Simulation summary

BEEF-vdW predicts that ZrCrAlC [P-6m2] has a net magnetic moment of 0.35 μB per atom. PET-OMat-S (machine-learned potential) gives In2Ti3ZrHf2 [Fmmm] a bulk modulus of 93 GPa. HISS predicts that a sheet of HfS2 has an ionization potential of 7.49 eV. r2SCAN predicts that the (11-20) surface of HgCd3S2Se2 [R3m] (8.4 Å thick) has an ionization potential of 6.00 eV. r2SCAN gives Al5In2P5As2 [R3m] a lattice constant a of 3.995 Å and a lattice constant c of 68.65 Å. rSCAN gives a sheet of YFBr2 [P6_3/mmc] (2L) an ionization potential of 7.90 eV. PBEsol predicts that SnIr2Ba2Si [P4mm] has a lattice constant a of 4.268 Å and a lattice constant c of 8.724 Å. vdW-DF-cx predicts that NbRbCsCl4Br2 [I-4m2] has a formation energy of -2.05 eV per atom. LDA predicts that the point defect As_Te in HgRbCsTe [F-43m] (sublattice concentration 1/8) (remark: doubtful: it includes the strain energy of another functional's geometry) has a substitution energy of 2.69 eV. HSE06 predicts that the point defect V_Ag^0 in Sn3Ag2Se8 [C2/m] (supercell of 26 atoms) has a theoretical widest gap near the Fermi level of 0.400 eV and a theoretical gap between filled and empty levels of 0.000 eV. PET-OMat-S (machine-learned potential) gives Co2CaSi2 [I4/mmm] a volume of 15.0 Å³ per atom. r2SCAN predicts that the (100) surface of Ru3W [I4/mmm] (5.7 Å thick) has a mean distance to the nearest neighbour of 2.613 Å, a distance between the film's outermost nuclei of 3.723 Å and a shortest distance between two atoms of 2.596 Å. MACE-MPA-0 (machine-learned potential) gives Al8ZrB18 [C2/c] (middle dopant pair) an interaction energy of the pair (negative for attraction) of 0.152 eV. PBEsol gives the point defect Cu_Al^0 in Al4CuNi3 [Im-3m] (supercell of 32 atoms) a density of states within about 0.4 eV of the Fermi level of 0.373 states/eV per atom. TASK predicts that the (10-10) surface of Ga3As2Sb [P31m] (12.3 Å thick) has a theoretical smallest direct gap of 1.663 eV. HISS gives the point defect Mn_Cu (site 2 of 2) in Cu2Y2Te [P-6m2] (5.56% Mn-doped) a density of states within about 0.4 eV of the Fermi level of 0.444 states/eV per atom, a spin polarisation near the Fermi level of -13.47 % and a largest spin moment on one atom of 4.439 μB. r2SCAN+SOC gives Fe2LiNaP2 [P4mm] a density of states within about 0.4 eV of the Fermi level of 0.522 states/eV per atom. r2SCAN gives Ba2Ag4SnGe3 [Amm2] a transverse speed of sound in a polycrystal of 2.109 km/s and an elastic Debye temperature of 242.4 K. r2SCAN predicts that the point defect Sr_Ca in orthorhombic CaGeO3 perovskite (sublattice concentration 1/8) has a lattice constant a of 5.293 Å, a lattice constant b of 7.473 Å, a lattice constant c of 5.285 Å, a mean distance from the doped site to its 8 nearest neighbours of 2.549 Å and a change in volume per atom of 0.930 %. LDA predicts that CuNi4Sc [F-43m] has a density of states within about 0.4 eV of the Fermi level of 0.983 states/eV per atom. r2SCAN gives the (11-20) surface of RuAg [R-3m] (5.4 Å thick) a theoretical band gap of 0.00 eV. HISS gives Y4Ir3Au [P4/mmm] a bulk modulus of 127 GPa. r2SCAN gives the (101) surface of Co5Mn [P4/mmm] (9.5 Å thick) (remark: doubtful: it includes the strain energy of another functional's geometry) a surface energy of 2.58 J/m². PBEsol gives the point defect V_P^0 in NaRb2P [P6_3/mmc] (32 atoms per supercell, pure elements as reference) a formation energy of 2.34 eV.